Computed values

compound	space group	functional	remark	net magnetic moment [μB/atom]
OSc2	P42/mnm, tetragonal	DFT (r2SCAN)	-	0.00
N9ScTi8	I4/mmm, tetragonal	DFT (r2SCAN)	-	0.00
PoS	P42/mmc, tetragonal	r²SCAN+rVV10	-	0.00
Ba3Mo3O20Rb2Re2	I41/a, tetragonal	DFT (r2SCAN)	-	0.00
Ca7Cu7F32PbSr	P2, monoclinic	r²SCAN+U	the magnetic order is undecided	0.02
CuNNi5Zn2	P4/mmm, tetragonal	DFT (r2SCAN)	-	0.00
S2Sr3Te	C2/m, monoclinic	r²SCAN+rVV10	-	0.00
KSbO3-type Bi3Ir3O11	-	DFT (r2SCAN)	the magnetic order is undecided	0.00
BaTi6Ta3C6O6	C2/m	DFT (r2SCAN)	-	0.00
HfN12Y10	I4mm, tetragonal	DFT-PBEsol	-	0.00
rock-salt LaSb	Fm-3m, cubic	r²SCAN+rVV10	-	0.00
C4N5S3	P21/c, monoclinic	r²SCAN+rVV10	-	0.00
KPt8Si8	P422, tetragonal	DFT (r2SCAN)	-	0.00
Ba4F2Nb10O17Sc2	I4/mmm, tetragonal	DFT (r2SCAN)	-	0.00
CuN24Si6Ta15	P-62m, hexagonal	DFT (r2SCAN)	-	0.00
La3NbO7	Pnma, orthorhombic	hybrid DFT (HSE06)	-	0.00